Calculated properties

vdW-DF2 predicts that Cr substituting for Ni in L12 Ni3Fe [Pm-3m] (1 in 24) (remark: doubtful) has a density of states N(E) averaged over approximately E_F ± 0.4 eV of 1.034 states/eV per atom, a spin polarization ratio near the Fermi energy of -52.25 %, a net spin magnetic moment per cell of 32.37 μ_B and a maximum local spin moment of 2.731 μ_B. LDA gives Ga substituting for Al in Ti8Al2C3N3 [P-3m1] (12.5% Ga) a density of states N(E) averaged over approximately E_F ± 0.4 eV of 0.330 states/eV per atom. PBEsol gives Mo8TaTi3 [Immm] a density of states N(E) averaged over approximately E_F ± 0.4 eV of 0.753 states/eV per atom. r2SCAN+SOC predicts that a neutral Ir-site vacancy in Ga4IrRu2Sr [R-3m] (32-atom host supercell) has a density of states N(E) averaged over approximately E_F ± 0.4 eV of 0.503 states/eV per atom. r2SCAN gives a neutral Zr-site vacancy (next to 3 C and 3 N) in Zr7C2N5 [P-1] (28-atom host supercell) a density of states N(E) averaged over approximately E_F ± 0.4 eV of 0.218 states/eV per atom. HSE06 gives As substituting for Te (4-fold site) in Cr4VTe8 [P-3m1] (1 in 16) a density of states N(E) averaged over approximately E_F ± 0.4 eV of 0.271 states/eV per atom, a spin polarization ratio near the Fermi energy of 45.67 %, a net spin magnetic moment per cell of 26.39 μ_B and a maximum local spin moment of 3.392 μ_B. SCAN+rVV10 gives a neutral W-site vacancy in AlCr4W [F-43m] (24-atom host supercell) a density of states N(E) averaged over approximately E_F ± 0.4 eV of 0.736 states/eV per atom. r2SCAN+rVV10 gives Sn2Ti6O [P-3m1] a density of states N(E) averaged over approximately E_F ± 0.4 eV of 0.902 states/eV per atom.